Simulation summary

Within AMSET (r2SCAN's bands fitted to HSE06's, with spin-orbit coupling), cubic barium aluminum niobate (Fm-3m, #225) (temperature: 600, bands: hse06, carriers: electrons, doping: 21) is found to have a Seebeck coefficient with 10²¹ electrons per cm³ at 600 K by AMSET of -157 μV/K, a peak power factor with electrons at 600 K by AMSET of 54.9 μW/(cm K²) and a peak figure of merit with electrons at 600 K for an assumed lattice of 1.39.